Relaxed structures from a DFT study of these cases:
- C on O's site with added H near the interface of amorphous SiO2 on β-Ga2O3(-201)
- C on O's site near the interface of amorphous SiO2 on β-Ga2O3(-201)

They can include metastable forms and reference structures, such as a clean host or a free molecule. Learned potentials proposed many of the starting structures, and made any amorphous part.

A periodic cell (CGa60O155Si33, charge +2), relaxed in r2SCAN:
249
Lattice="10.5862 0 0 0.3246 10.5813 0 0 0 27.0751" pbc="T T T"
Ga 4.133 6.818 0.296
Ga 8.025 0.601 0.355
Ga 10.306 2.899 0.601
Ga 1.799 4.766 0.662
O 9.81 1.122 0.826
O 3.546 5.163 0.879
O 5.858 7.17 0.887
O 8.089 9.401 0.879
O 9.008 6.548 1.038
O 1.452 3.05 1.143
O 2.092 0.351 1.213
O 10.798 8.896 1.244
Ga 6.414 8.84 1.26
O 6.986 1.642 1.416
O 3.076 7.999 1.362
O 4.151 2.387 1.474
O 6.333 4.483 1.451
O 5.176 10.116 1.489
O 9.119 3.863 1.56
O 0.877 5.977 1.673
Ga 0.187 0.096 2.248
Ga 4.6 4.091 2.213
Ga 9.075 8.466 2.243
Ga 5.354 1.217 2.314
Ga 7.486 3.249 2.277
Ga 6.63 6.114 2.311
Ga 2.511 2.103 2.401
Ga 1.513 7.552 2.39
Ga 3.563 9.612 2.365
Ga 9.739 5.465 2.505
O 7.239 8.005 2.954
O 9.561 10.069 3.242
O 0.833 1.522 3.318
O 1.761 9.312 3.291
O 3.532 0.741 3.448
O 3.034 3.667 3.43
O 8.006 5.328 3.435
O 5.134 5.679 3.392
O 10.096 7.301 3.39
O 5.825 2.883 3.453
O 6.383 0.124 3.644
O 8.557 2.311 3.656
O 0.163 4.402 3.737
O 4.558 8.56 3.673
O 2.341 6.555 3.791
Ga 8.063 0.627 4.122
Ga 10.264 2.696 4.159
Ga 1.885 4.823 4.206
Ga 4.08 6.88 4.218
Ga 6.234 9.047 4.21
Ga 9.999 7.324 5.241
Ga 1.631 9.403 5.155
Ga 3.498 0.933 5.277
Ga 5.662 3.093 5.25
Ga 7.839 5.222 5.267
O 0.154 0.034 5.922
O 5.152 1.433 5.908
O 7.336 3.569 5.897
O 9.519 5.672 5.891
O 1.072 7.796 5.877
O 8.79 8.541 5.929
O 3.266 9.855 5.872
O 7.947 0.75 6.028
O 6.652 6.417 6.02
O 2.38 2.135 6.125
O 10.163 2.811 6.051
O 4.508 4.242 6.116
O 1.73 4.907 6.088
O 3.902 7.023 6.078
O 6.066 9.18 6.054
Ga 9.48 10.055 6.893
Ga 0.782 1.551 6.981
Ga 2.141 6.643 7.019
Ga 7.267 7.96 7.039
Ga 6.164 0.382 7.102
Ga 8.387 2.466 7.081
Ga 2.973 3.67 7.14
Ga 10.576 4.554 7.073
Ga 5.117 5.8 7.065
Ga 4.321 8.8 7.061
O 9.65 1.135 7.998
O 7.672 9.711 8.044
O 9.021 3.976 8.131
O 3.299 5.405 8.104
O 0.603 6.104 8.138
O 5.497 7.557 8.061
O 2.795 8.145 8.113
O 4.913 10.361 8.144
O 6.875 1.879 8.218
O 1.166 3.305 8.15
O 8.331 6.921 8.225
O 10.465 9.044 8.258
O 1.732 0.517 8.364
O 6.144 4.774 8.353
O 4.03 2.662 8.529
Ga 7.862 5.242 8.787
Ga 10.012 7.334 8.801
Ga 1.655 9.341 8.78
Ga 3.443 0.967 8.999
Ga 5.748 3.106 8.978
Ga 10.046 0.604 9.689
Ga 3.012 5.545 9.919
Ga 5.227 7.719 9.889
Ga 7.387 9.892 9.87
Ga 0.929 3.398 9.995
O 4.69 6.039 10.447
O 6.92 8.188 10.399
O 1.044 9.757 10.525
O 2.592 3.896 10.649
O 7.816 5.441 10.603
O 9.006 10.387 10.577
O 0.307 1.839 10.703
O 1.944 6.836 10.739
O 9.847 7.411 10.668
O 4.065 8.894 10.669
O 5.861 0.317 10.827
O 3.083 1.148 10.826
O 10.367 4.579 10.89
O 6.022 3.536 11.009
Ga 7.929 7.066 11.512
Ga 0.421 6.196 11.68
Ga 10.115 9.168 11.662
Ga 8.76 4.188 11.789
Ga 2.681 8.251 11.819
Ga 1.39 0.7 11.942
Ga 5.419 5.133 11.887
Ga 4.526 10.382 11.922
C 7.077 3.129 11.982
Ga 3.416 2.757 12.108
Ga 6.398 1.359 12.266
O 8.597 8.55 12.527
O 6.32 6.527 12.606
O 10.341 0.092 12.747
O 2.809 9.918 12.657
O 4.645 1.501 12.825
O 0.708 7.889 12.821
O 4.029 4.399 12.902
O 8.934 5.884 12.91
O 1.835 2.268 13.013
O 1.303 5.149 13.008
O 3.627 7.169 13.015
O 5.628 9.339 13.205
O 9.578 2.961 13.323
O 6.622 3.787 13.262
O 7.497 0.522 13.563
Ga 9.216 1.194 13.592
Ga 7.407 9.316 13.647
Ga 0.697 3.539 13.725
Ga 2.935 5.664 13.73
Ga 5.313 7.605 13.779
Si 8.397 6.494 14.389
Si 0.531 7.878 14.46
O 7.306 7.713 14.598
Si 6.892 3.871 14.906
O 1.616 6.816 15.044
O 9.738 7.216 14.989
O 0.838 9.359 14.998
O 7.813 5.181 15.166
O 0.629 4.189 15.443
O 4.701 7.231 15.436
O 9.313 0.54 15.538
O 7.565 2.5 15.472
O 5.451 4.041 15.623
O 3.039 5.129 15.721
Si 1.394 5.473 15.998
Si 0.516 10.446 16.141
O 1.176 1.127 16.332
Si 8.056 1.277 16.416
O 3.223 2.764 16.45
Si 4.103 4.105 16.5
Si 4.767 8.037 16.799
O 6.88 0.281 16.872
O 3.838 9.394 16.865
O 6.312 8.465 17.128
Si 2.115 2.01 17.357
O 0.82 5.977 17.379
O 0.389 9.593 17.476
O 8.893 1.75 17.685
O 4.355 4.585 18.019
O 4.167 7.157 18.033
Si 6.718 9.749 18.015
O 8.07 4.152 18.175
O 3.012 1.079 18.293
O 1.266 2.987 18.329
Si 3.768 10.12 18.333
O 9.053 6.454 18.732
O 6.394 6.109 18.791
Si 10.669 6.299 18.797
O 5.336 10.112 18.83
Si 8.429 2.742 18.875
Si 4.789 5.929 18.869
Si 0.919 9.237 18.985
O 7.965 9.487 19.013
Si 7.824 5.465 19.109
O 2.511 9.463 19.145
O 0.676 7.686 19.313
O 7.058 2.179 19.523
Si 0.597 3.467 19.75
O 0.48 5.078 19.754
O 9.697 2.826 19.861
O 10.483 10.135 19.872
Si 8.937 9.781 20.296
O 4.249 5.942 20.382
O 7.821 4.958 20.637
Si 6.866 1.564 21.028
O 7.98 0.413 21.123
O 1.418 3.075 21.054
O 5.377 0.969 21.184
O 9.073 8.529 21.308
O 3.249 10.335 21.709
Si 7.241 4.349 22.033
Si 4.347 5.614 21.989
O 7.272 2.73 22.06
Si 4.094 0.84 22.161
O 5.681 4.725 22.19
O 3.493 2.313 22.317
Si 2.293 3.366 22.387
O 2.981 4.828 22.384
O 0.863 8.808 22.531
Si 9.806 8.647 22.764
Si 2.135 9.802 22.827
O 4.504 6.907 22.951
O 8.231 4.915 23.163
O 1.16 0.597 23.344
O 9.241 9.998 23.477
O 4.641 0.425 23.62
O 9.323 7.331 23.572
O 1.367 3.136 23.721
O 3.067 9.205 24.001
Si 8.261 6.216 24.127
O 6.733 6.666 24.259
Si 0.85 1.754 24.401
Si 5.212 7.17 24.42
Si 4.403 9.902 24.64
O 9.854 1.62 24.721
O 5.481 8.737 24.794
Si 8.96 0.238 24.867
O 8.727 5.784 25.597
O 4.274 6.583 25.584
O 7.641 0.69 25.653
O 1.575 1.484 25.846
O 9.939 9.712 25.883
O 3.729 0.012 26.066
O 0.255 7.238 26.282
O 1.821 9.403 26.315
Si 2.237 0.222 26.643
O 0.163 4.637 26.685
Si 9.814 6.043 26.737
Si 0.39 8.792 26.66

A periodic cell (CGa60O155Si33, charge +2), relaxed in r2SCAN:
249
Lattice="10.5862 0 0 0.3246 10.5813 0 0 0 27.0751" pbc="T T T"
Ga 7.996 0.544 0.324
Ga 4.092 6.79 0.284
Ga 10.265 2.863 0.597
Ga 1.753 4.733 0.666
O 9.768 1.089 0.823
O 3.501 5.132 0.872
O 5.8 7.126 0.918
O 8.041 9.352 0.86
O 8.987 6.537 1.042
O 2.043 0.319 1.213
O 1.398 3.027 1.178
O 10.775 8.863 1.232
Ga 6.371 8.795 1.275
O 6.934 1.596 1.357
O 4.081 2.344 1.448
O 6.285 4.458 1.439
O 3.022 7.96 1.354
O 9.073 3.84 1.542
O 5.113 10.06 1.47
O 0.826 5.94 1.673
Ga 0.149 0.046 2.241
Ga 7.447 3.196 2.222
Ga 4.547 4.049 2.17
Ga 9.04 8.394 2.209
Ga 5.302 1.158 2.252
Ga 6.568 6.072 2.342
Ga 2.459 2.057 2.412
Ga 1.469 7.509 2.401
Ga 3.507 9.567 2.377
Ga 9.691 5.426 2.518
O 7.197 7.961 2.955
O 9.523 9.997 3.213
O 0.776 1.469 3.33
O 1.707 9.262 3.308
O 3.467 0.697 3.437
O 5.781 2.819 3.355
O 7.955 5.289 3.441
O 5.089 5.6 3.446
O 10.045 7.247 3.401
O 3.017 3.609 3.473
O 6.332 0.07 3.601
O 8.503 2.252 3.628
O 10.706 4.349 3.738
O 4.521 8.501 3.657
O 2.307 6.489 3.775
Ga 8.028 0.549 4.077
Ga 10.206 2.645 4.165
Ga 1.835 4.772 4.221
Ga 4.03 6.84 4.233
Ga 6.187 9.002 4.217
Ga 5.59 3.009 5.11
Ga 1.542 9.352 5.187
Ga 3.359 0.909 5.268
Ga 7.747 5.194 5.275
Ga 9.934 7.257 5.256
O 5.046 1.387 5.836
O 7.232 3.519 5.847
O 3.2 9.805 5.839
O 9.434 5.602 5.899
O 1.016 7.717 5.857
O 7.905 0.617 5.959
O 6.562 6.398 6.008
O 8.728 8.423 6.012
O 0.388 10.541 5.995
O 2.219 2.102 6.106
O 10.071 2.77 6.056
O 1.679 4.878 6.107
O 3.824 6.97 6.095
O 6.009 9.114 6.055
O 4.575 4.04 6.327
Ga 6.103 0.247 6.989
Ga 8.331 2.372 6.971
Ga 9.398 9.97 6.989
Ga 0.665 1.478 7.063
Ga 10.435 4.516 7.129
Ga 5.035 5.86 7.102
Ga 2.044 6.639 7.1
Ga 7.216 7.854 7.108
Ga 4.2 8.798 7.119
Ga 2.751 3.639 7.171
O 6.72 1.817 7.925
Ga 5.488 3.135 7.931
O 9.492 1.134 8.023
O 3.247 5.4 8.143
O 5.415 7.56 8.103
O 2.658 8.18 8.114
O 7.608 9.624 8.052
O 4.854 10.348 8.095
O 1.03 3.305 8.195
O 8.894 3.885 8.175
O 0.499 6.039 8.157
O 6.037 4.815 8.346
O 10.372 8.906 8.278
O 1.682 0.47 8.35
O 8.197 6.718 8.363
O 3.824 2.638 8.454
Ga 9.885 7.232 8.845
Ga 1.474 9.37 8.852
Ga 3.379 0.923 8.962
Ga 7.72 5.025 9.031
Ga 9.239 1.388 9.862
Ga 7.421 9.767 9.899
Ga 3.139 5.484 9.991
Ga 5.255 7.636 9.961
Ga 0.853 3.426 10.069
O 6.881 3.175 10.189
O 6.974 8.064 10.409
O 9.106 10.268 10.427
O 4.843 5.914 10.539
O 0.303 1.775 10.612
C 7.604 2.319 10.707
O 2.556 3.868 10.655
O 9.803 7.328 10.731
O 4.154 8.865 10.702
O 1.281 9.448 10.708
O 3.11 1.133 10.791
O 2.029 6.758 10.756
O 5.938 0.199 10.879
O 7.619 5.308 10.969
O 10.27 4.581 11.053
Ga 10.168 9.21 11.604
Ga 0.506 6.214 11.697
Ga 7.975 7.136 11.671
Ga 2.638 8.363 11.745
Ga 1.422 0.671 11.849
Ga 4.606 10.419 11.903
Ga 3.44 2.788 12.02
Ga 5.788 5.134 12.002
Ga 6.535 1.49 12.164
Ga 8.751 4.362 12.283
O 8.617 8.7 12.531
O 10.365 0.148 12.696
O 4.798 1.677 12.666
O 2.914 10.006 12.684
O 4.232 4.405 12.788
O 6.355 6.683 12.769
O 0.701 7.89 12.852
O 1.889 2.273 12.958
O 1.432 5.146 13.001
O 3.604 7.271 13.013
O 8.985 6.066 13.107
O 9.644 3.003 13.315
O 7.027 3.924 13.253
O 5.646 9.479 13.293
O 7.522 0.677 13.572
Ga 9.275 1.214 13.613
Ga 3.093 5.661 13.618
Ga 0.82 3.546 13.718
Ga 7.432 9.451 13.681
Ga 5.234 7.764 13.794
Si 0.6 7.948 14.49
Si 8.446 6.691 14.592
O 7.401 7.926 14.722
Si 7.022 4.007 14.931
O 0.935 9.451 14.969
O 1.67 6.878 15.058
O 9.819 7.367 15.149
O 7.865 5.348 15.326
O 0.689 4.223 15.414
O 9.389 0.621 15.528
O 7.684 2.634 15.531
O 5.519 4.085 15.532
O 4.761 7.297 15.466
O 3.12 5.152 15.608
Si 1.476 5.513 15.947
Si 0.606 10.518 16.125
O 1.252 1.208 16.311
Si 8.135 1.364 16.427
O 3.298 2.829 16.442
Si 4.187 4.166 16.436
Si 4.83 8.11 16.824
O 6.95 0.362 16.86
O 3.901 9.466 16.877
O 6.37 8.539 17.155
Si 2.186 2.082 17.35
O 0.94 5.94 17.375
O 0.475 9.672 17.462
O 8.981 1.774 17.713
O 4.446 4.67 17.945
Si 6.785 9.835 18.012
O 4.24 7.234 18.066
O 8.117 4.167 18.187
O 3.072 1.151 18.295
O 1.324 3.042 18.324
Si 3.835 10.196 18.342
O 9.146 6.456 18.707
O 6.473 6.157 18.794
Si 10.767 6.313 18.769
O 5.406 10.209 18.831
Si 8.497 2.768 18.896
Si 4.866 5.979 18.856
Si 0.994 9.283 18.967
O 8.034 9.554 19.001
Si 7.899 5.495 19.106
O 0.761 7.721 19.248
O 2.58 9.53 19.152
O 7.127 2.189 19.536
Si 0.67 3.51 19.755
O 0.57 5.123 19.773
O 9.765 2.878 19.879
O 10.551 10.156 19.872
Si 9.004 9.811 20.291
O 4.309 5.939 20.366
O 7.885 4.994 20.638
Si 6.929 1.578 21.042
O 1.497 3.083 21.046
O 8.047 0.432 21.138
O 5.44 0.989 21.218
O 9.129 8.54 21.285
O 3.304 10.347 21.724
Si 7.296 4.372 22.026
Si 4.395 5.622 21.978
O 7.337 2.754 22.062
Si 4.152 0.843 22.19
O 5.734 4.741 22.181
O 3.544 2.311 22.367
Si 2.345 3.368 22.397
O 3.036 4.829 22.382
O 0.91 8.81 22.519
Si 9.853 8.648 22.746
Si 2.177 9.808 22.826
O 4.535 6.915 22.946
O 8.274 4.933 23.166
O 1.197 0.598 23.35
O 9.288 9.996 23.46
O 4.695 0.401 23.643
O 9.359 7.339 23.562
O 1.394 3.139 23.717
O 3.096 9.2 24.003
Si 8.287 6.237 24.121
O 6.759 6.692 24.239
Si 0.869 1.758 24.398
Si 5.229 7.162 24.426
O 9.872 1.612 24.714
Si 4.421 9.897 24.663
Si 8.979 0.228 24.852
O 5.48 8.72 24.857
O 7.646 0.673 25.618
O 8.724 5.803 25.599
O 4.292 6.541 25.576
O 1.57 1.491 25.858
O 9.927 9.689 25.88
O 3.716 0.022 26.073
O 0.264 7.211 26.286
O 1.81 9.395 26.296
Si 2.22 0.215 26.644
O 10.719 4.606 26.681
Si 9.808 6.03 26.746
Si 0.387 8.771 26.652

A periodic cell (CGa60O155Si33, charge +2), relaxed in r2SCAN:
249
Lattice="10.5862 0 0 0.3246 10.5813 0 0 0 27.0751" pbc="T T T"
Ga 4.102 6.806 0.285
Ga 7.993 0.587 0.355
Ga 10.266 2.892 0.606
Ga 1.762 4.756 0.68
O 9.775 1.113 0.835
O 3.511 5.155 0.883
O 5.819 7.156 0.901
O 8.048 9.387 0.881
O 8.98 6.546 1.045
O 2.071 0.334 1.217
O 1.412 3.039 1.155
O 10.773 8.887 1.247
Ga 6.374 8.826 1.279
O 6.955 1.618 1.434
O 3.044 7.986 1.361
O 4.113 2.373 1.478
O 6.289 4.47 1.471
O 5.133 10.098 1.502
O 9.085 3.846 1.589
O 0.84 5.972 1.685
Ga 0.155 0.068 2.243
Ga 4.554 4.079 2.221
Ga 9.04 8.438 2.232
Ga 5.31 1.198 2.321
Ga 7.444 3.233 2.291
Ga 6.574 6.104 2.333
Ga 2.477 2.081 2.403
Ga 1.496 7.536 2.403
Ga 3.526 9.593 2.385
Ga 9.7 5.461 2.519
O 7.196 7.992 2.968
O 9.523 10.042 3.238
O 0.8 1.493 3.311
O 1.722 9.294 3.308
O 2.993 3.649 3.44
O 7.958 5.318 3.446
O 5.093 5.661 3.43
O 10.041 7.284 3.406
O 3.494 0.73 3.467
O 5.778 2.858 3.459
O 6.325 0.097 3.651
O 8.514 2.289 3.685
O 10.717 4.398 3.745
O 4.514 8.533 3.686
O 2.313 6.535 3.8
Ga 8.014 0.589 4.098
Ga 10.242 2.681 4.117
Ga 1.852 4.812 4.229
Ga 6.183 9.022 4.235
Ga 4.04 6.863 4.271
Ga 5.568 3.083 5.245
Ga 1.577 9.388 5.184
Ga 3.429 0.924 5.3
Ga 7.758 5.238 5.272
Ga 9.939 7.315 5.257
O 5.092 1.427 5.945
O 7.251 3.567 5.875
O 9.442 5.661 5.902
O 1.018 7.769 5.874
O 3.216 9.841 5.882
O 0.092 0.019 5.952
O 7.848 0.696 6.004
O 10.14 2.815 6.013
O 8.723 8.5 5.997
O 2.291 2.125 6.123
O 4.434 4.244 6.111
O 1.683 4.909 6.109
O 6.574 6.404 6.055
O 3.835 7.021 6.129
O 5.997 9.142 6.079
Ga 8.396 2.453 6.847
Ga 9.442 10.017 6.941
Ga 0.715 1.524 7.045
Ga 6.084 0.283 7.071
Ga 2.908 3.658 7.134
Ga 10.521 4.556 7.054
Ga 5.045 5.778 7.115
Ga 2.076 6.668 7.09
Ga 7.194 7.915 7.105
Ga 4.211 8.787 7.138
O 9.486 1.156 7.916
O 8.955 3.914 8.123
O 3.263 5.403 8.148
O 5.419 7.531 8.12
O 2.661 8.207 8.149
O 7.542 9.659 8.102
O 1.099 3.312 8.153
O 0.534 6.062 8.15
O 4.846 10.347 8.167
O 6.886 1.802 8.315
O 6.097 4.682 8.341
O 8.236 6.829 8.317
O 10.396 8.974 8.26
O 1.657 0.532 8.386
O 3.948 2.603 8.455
Ga 9.94 7.288 8.817
Ga 7.789 5.136 8.868
Ga 1.49 9.418 8.882
Ga 3.35 0.94 9.011
Ga 5.627 3.041 9.019
Ga 8.424 1.322 9.408
Ga 0.915 3.667 9.944
Ga 3.113 5.539 9.994
Ga 5.184 7.631 9.967
Ga 7.224 9.747 9.972
O 8.933 10.318 10.327
O 10.389 2.224 10.541
O 4.812 5.92 10.498
O 6.885 8.052 10.482
O 2.595 3.88 10.62
C 9.167 2.556 10.702
O 9.817 7.436 10.672
O 4.14 8.921 10.713
O 1.28 9.541 10.738
O 2.972 1.147 10.841
O 7.686 5.245 10.755
O 2.038 6.827 10.756
O 5.903 0.401 10.911
O 5.812 3.184 10.873
O 10.43 4.82 10.887
Ga 10.103 9.327 11.459
Ga 7.997 7.034 11.585
Ga 0.511 6.323 11.746
Ga 5.755 4.893 11.814
Ga 2.673 8.332 11.807
Ga 8.87 4.185 11.912
Ga 4.63 10.402 11.989
Ga 1.505 0.576 12.075
Ga 3.39 2.789 12.052
Ga 6.259 1.861 12.227
O 8.662 8.685 12.452
O 10.313 0.27 12.583
O 6.406 6.409 12.676
O 4.183 4.36 12.815
O 0.751 7.908 12.845
O 2.957 9.92 12.81
O 4.579 1.557 12.861
O 1.787 2.293 12.937
O 9.016 5.956 12.923
O 1.435 5.18 13.032
O 3.691 7.227 12.998
O 6.928 3.585 13.184
O 5.683 9.358 13.206
O 7.497 0.775 13.291
O 9.645 3.082 13.422
Ga 7.456 9.503 13.505
Ga 9.229 1.306 13.595
Ga 3.126 5.647 13.63
Ga 5.409 7.595 13.741
Ga 0.794 3.605 13.782
Si 8.422 6.576 14.398
O 7.389 7.85 14.504
Si 0.566 7.919 14.471
Si 6.964 3.876 14.83
O 0.825 9.45 14.918
O 9.777 7.249 15.017
O 7.808 5.242 15.115
O 1.669 6.932 15.114
O 4.83 7.213 15.413
O 9.306 0.574 15.492
O 7.629 2.549 15.519
O 5.487 4.008 15.497
O 0.707 4.258 15.479
O 3.131 5.177 15.629
Si 1.5 5.553 15.981
Si 0.528 10.49 16.104
O 1.172 1.185 16.289
Si 8.085 1.308 16.433
O 3.228 2.821 16.394
Si 4.168 4.127 16.413
Si 4.847 8.034 16.765
O 3.905 9.383 16.816
O 6.904 0.31 16.863
O 6.383 8.474 17.121
Si 2.144 2.047 17.312
O 0.975 5.966 17.416
O 0.426 9.615 17.428
O 8.949 1.721 17.705
O 4.451 4.598 17.932
O 4.238 7.165 18.006
Si 6.758 9.766 18.003
O 3.066 1.089 18.193
O 8.122 4.136 18.164
O 1.311 2.987 18.331
Si 3.812 10.13 18.27
O 9.136 6.428 18.697
Si 4.859 5.925 18.826
O 6.465 6.112 18.778
Si 10.755 6.295 18.79
O 5.368 10.127 18.804
Si 8.479 2.734 18.88
Si 0.957 9.256 18.942
O 8.002 9.512 19.005
Si 7.894 5.459 19.088
O 2.548 9.495 19.09
O 0.718 7.709 19.293
O 7.1 2.18 19.524
Si 0.647 3.471 19.751
O 0.543 5.084 19.774
O 10.523 10.147 19.839
O 9.744 2.835 19.866
O 4.296 5.913 20.336
Si 8.982 9.796 20.281
O 7.884 4.959 20.622
Si 6.908 1.565 21.029
O 8.035 0.427 21.12
O 1.463 3.053 21.051
O 5.425 0.956 21.2
O 9.109 8.544 21.295
O 3.28 10.329 21.712
Si 7.286 4.356 22.013
Si 4.383 5.608 21.951
O 7.31 2.737 22.057
Si 4.132 0.827 22.167
O 5.726 4.735 22.16
O 3.536 2.301 22.327
Si 2.334 3.354 22.382
O 3.023 4.815 22.355
O 0.881 8.811 22.531
Si 9.824 8.657 22.759
Si 2.155 9.802 22.823
O 4.515 6.897 22.927
O 8.264 4.924 23.154
O 1.182 0.598 23.339
O 9.262 10.007 23.479
O 4.663 0.408 23.632
O 9.325 7.347 23.569
O 1.405 3.133 23.719
O 3.076 9.198 24.003
Si 8.267 6.225 24.117
O 6.732 6.653 24.241
Si 0.876 1.754 24.399
Si 5.21 7.152 24.406
Si 4.413 9.887 24.646
O 9.88 1.619 24.73
O 5.483 8.716 24.799
Si 8.973 0.245 24.87
O 7.649 0.706 25.647
O 8.715 5.798 25.595
O 4.271 6.564 25.572
O 1.598 1.477 25.846
O 9.922 9.707 25.893
O 4.056 10.567 26.078
O 0.245 7.229 26.293
O 1.808 9.396 26.313
Si 2.238 0.208 26.646
O 10.711 4.628 26.702
Si 9.792 6.044 26.744
Si 0.378 8.786 26.663
